First-principles data

Crystal, Symmetry, System, Method, Result
monoclinic WMo2S2Se4, "Cm, no. 8", "ε_[010] = -1.2%, uniaxial", r2SCAN+D3(BJ), longest Se–X distance (X = first-shell neighbor) 2.540 Å; average transverse strain 0.264 %
monoclinic TeSe2, "C2/m, no. 12", "(100) biaxial strain, ε = -1.5%", rev-vdW-DF2, longest Se–X distance (X = first-shell neighbor) 2.412 Å
orthorhombic PdSe2F, "C2221, no. 20", "ε_[100] = +1%, uniaxial", r2SCAN, longest Se–X distance (X = first-shell neighbor) 2.829 Å; average transverse strain -0.325 %
monoclinic In2SeS, "Cm, no. 8", -, r2SCAN+D3(BJ), longest Se–X distance (X = first-shell neighbor) 2.676 Å
monoclinic Cd3Zn2Se4Te, "Cm, no. 8", at p = 4 GPa, HSE06, longest Se–X distance (X = first-shell neighbor) 2.620 Å; change in cell volume -6.481 %
orthorhombic SnSe, "Fmm2, no. 42", at p = 2 GPa, rVV10, longest Se–X distance (X = first-shell neighbor) 3.012 Å; change in cell volume -5.972 %
antimonselite (Sb2Se3), -, "(100) biaxial strain, ε = -3%", HSE06+D3, longest Se–X distance (X = first-shell neighbor) 2.751 Å; strain component in the direction normal to (100) 4.208 %
monoclinic Y2H2SeS3, "Pm, no. 6", "ε_[010] = +0.75%, uniaxial", r2SCAN+D3(BJ), longest Se–X distance (X = first-shell neighbor) 2.890 Å; average transverse strain -0.173 %
monoclinic Pb3Sn3Se2Te4, "C2/m, no. 12", "(010) biaxial strain, ε = +1.5%", r2SCAN, longest Se–X distance (X = first-shell neighbor) 3.320 Å; strain component in the direction normal to (010) -0.741 %
alpha-GeSe, "Pnma, no. 62", "ε_[010] = +1%, uniaxial", r2SCAN+rVV10, longest Se–X distance (X = first-shell neighbor) 2.570 Å; average transverse strain -0.456 %
orthorhombic Pb3SeTe2, "Immm, no. 71", "(001) biaxial strain, ε = +2%", HSE06, longest Se–X distance (X = first-shell neighbor) 3.274 Å; strain component in the direction normal to (001) -1.338 %
AlInGa2S4Se2, P1, -, HSE06, longest Se–X distance (X = first-shell neighbor) 2.501 Å
Mo3SSe4Te, Cm, -2.4% biaxial strain in the (100) plane, r2SCAN+D3(BJ), longest Se–X distance (X = first-shell neighbor) 2.544 Å; strain component in the direction normal to (100) 2.115 %
orthorhombic HgSe, "Pnma, no. 62", "(100) biaxial strain, ε = -2.25%", r2SCAN+D3(BJ), longest Se–X distance (X = first-shell neighbor) 2.625 Å; strain component in the direction normal to (100) 2.637 %
orthorhombic Mg3SSe2, "Immm, no. 71", "(001) biaxial strain, ε = -1%", r2SCAN, longest Se–X distance (X = first-shell neighbor) 2.747 Å; strain component in the direction normal to (001) 0.552 %
monoclinic AsSeCl, "C2/m, no. 12", at p = 3 GPa, rVV10, longest Se–X distance (X = first-shell neighbor) 2.587 Å; change in cell volume -7.778 %
P2Se, P21/m, +0.75% biaxial strain in the (001) plane, r2SCAN+D3(BJ), longest Se–X distance (X = first-shell neighbor) 2.320 Å; strain component in the direction normal to (001) -0.365 %
triclinic K2SnSe3, "P-1, no. 2", -, r2SCAN, longest Se–X distance (X = first-shell neighbor) 2.623 Å
monoclinic Mg3Zn3S2Se4, "Cm, no. 8", "ε_[010] = +1%, uniaxial", HSE06, longest Se–X distance (X = first-shell neighbor) 2.592 Å; average transverse strain -0.318 %
orthorhombic Sc4AsSe3, "Cmmm, no. 65", "(001) biaxial strain, ε = +1%", r2SCAN, longest Se–X distance (X = first-shell neighbor) 2.862 Å; strain component in the direction normal to (001) -0.712 %
monoclinic Hf2SnPtSe8, "P2/m, no. 10", "ε_[100] = -1.2%, uniaxial", r2SCAN+D3(BJ), longest Se–X distance (X = first-shell neighbor) 2.699 Å; average transverse strain 0.463 %
orthorhombic SnPb3STeSe2, "Pmm2, no. 25", "ε_[100] = +1%, uniaxial", r2SCAN, longest Se–X distance (X = first-shell neighbor) 3.307 Å; average transverse strain -0.351 %
Hg2ZnSeTe2, Imm2, -1.2% uniaxial strain along [100], r2SCAN, longest Se–X distance (X = first-shell neighbor) 2.702 Å; average transverse strain 0.394 %